Simulation summary

Q: What does r²SCAN+rVV10 give for monoclinic Br6GaPa (space group C2/m)?
A: The formation enthalpy is -1.32 eV per atom.

Task: estimate the r²SCAN+rVV10 result for C11H12F3NO2 (space group P21).
Answer: me* (DOS) 8.5 mₑ, NC (300 K) 6.2e+20 per cm³, E_CB2 − E_CB1 0.00 eV, effective mass of holes 3.2 mₑ, hole density-of-states effective mass 6.7 mₑ and Nv at room temperature 4.4e+20 per cm³

Q: What does r²SCAN give for tetragonal TeTi (space group I4_1md)?
A: The 400–700 nm absorption cross section per volume of a sphere in water in the small-particle limit is 12 μm²/μm³ and the 700–1350 nm absorption cross section per volume of a sphere in water in the small-particle limit is 6.0 μm²/μm³.

Q: What does r²SCAN give for tetragonal Ba5Nb3O15Sr2 (space group I4)?
A: The V/N is 15.6 Å³ per atom.